First-principles data

GaTi₅Te₂ in I4/mcm was studied in DFT-r2SCAN, where its mean net atomic charge of Ti from Bader analysis equals 0.95 e, its mean net atomic charge of Ga from Bader analysis equals -1.46 e and its mean net atomic charge of Te from Bader analysis equals -1.64 e. Within DFT-r2SCAN, Mg2Pt5Sb in Pbam is found to have a mean net atomic charge of Mg from Bader analysis of 1.66 e, a mean net atomic charge of Pt from Bader analysis of -0.80 e and a mean net atomic charge of Sb from Bader analysis of 0.66 e. Within r²SCAN+rVV10, TiHSeCl in R3m is found to have a mean net atomic charge of Ti from Bader analysis of 1.73 e, a mean net atomic charge of H from Bader analysis of -0.47 e, a mean net atomic charge of Se from Bader analysis of -0.64 e and a mean net atomic charge of Cl from Bader analysis of -0.62 e. Cr₂ScB₆ in P6/mmm was studied in DFT-r2SCAN, where its mean net atomic charge of Sc from Bader analysis equals 1.55 e, its mean net atomic charge of Cr from Bader analysis equals 1.09 e and its mean net atomic charge of B from Bader analysis equals -0.62 e. Within DFT-r2SCAN, YMg2In in F-43m is found to have a mean net atomic charge of Y from Bader analysis of 1.15 e, a mean net atomic charge of Mg from Bader analysis of 0.70 e and a mean net atomic charge of In from Bader analysis of -2.55 e. Within DFT-r2SCAN, Cu₁₂Pt₃Ni in P4/mmm is found to have a mean net atomic charge of Ni from Bader analysis of -0.06 e, a mean net atomic charge of Pt from Bader analysis of -0.69 e and a mean net atomic charge of Cu from Bader analysis of 0.18 e. Sn₃Ca₂ in Cmce was studied in DFT-r2SCAN, where its mean net atomic charge of Ca from Bader analysis equals 1.37 e and its mean net atomic charge of Sn from Bader analysis equals -0.91 e. W₂Y₃N₆ in I4/mmm was studied in DFT-r2SCAN, where its mean net atomic charge of Y from Bader analysis equals 2.02 e, its mean net atomic charge of W from Bader analysis equals 2.09 e and its mean net atomic charge of N from Bader analysis equals -1.71 e.